Crystal, Case, Method, Remark, Minimum Ru–Ru bond length [Å], Largest bond length d(Ru–Ru) [Å], Ru–F bond length to the adsorbate [Å]
Ru(0001)-(2×2) with 0.25 ML of O in hcp sites, "surface Ru atom (bonded to 9 Ru, and to F of the adsorbate; 1.2 Å below the adsorbate-free surface's top heavy atom; one of 2 alike) beside intact adsorbed TiF4, areal coverage of 0.99 per square nanometer", r2SCAN+rVV10, a bond of the surface opens, 2.57, 2.74, 2.16